Computed values

Within harmonic transition-state theory on rev-vdW-DF2, the reaction MoO2Cl2* + Si* → MoO2Cl* + SiCl* on Si-terminated hexagonal MoSi2(10-11) (remark: this method missed its lab check on barriers) is found to have a log10 k_fwd (s⁻¹ per site, unit coverages) at 200 °C of 2.8, a log10 k_fwd (s⁻¹ per site, unit coverages) at 300 °C of 4.6, a log10 k_fwd (s⁻¹ per site, unit coverages) at 400 °C of 5.8 and a common logarithm of the rate constant of the back reaction in s⁻¹ per site, at 300 °C and unit coverages of 1.5.
Within CCSD(T)//ωB97X-D3(BJ), the gas-phase dissociation SiHMe2Cl → SiHMeCl + CH3 (remark: not checked against measurements) is found to have a bond strength (BDE, 0 K) of 3.93 eV.
A Zn atom (bonded to 5 O; 2.85 Å from the defect) at interstitial H (charge -1; as H on metal; nearest metals Zn at 1.8 Å, In at 1.8 Å, Ga at 2.6 Å, Zn at 2.9 Å and Zn at 3.0 Å) in amorphous In-Ga-Zn oxide (In:Ga:Zn = 1:3:2) was studied in LAK on r2SCAN geometries (remark: such values missed their lab check; a learned potential made the glass; usually not the lowest form at this charge), where its ⁶⁷Zn C_Q equals -21.2 MHz.
*HCOOH → *CHOH + *O over W(110) was studied in rev-vdW-DF2 (remark: not checked against measurements), where its reaction energy E_rxn, non-interacting separate adsorbates equals -1.23 eV.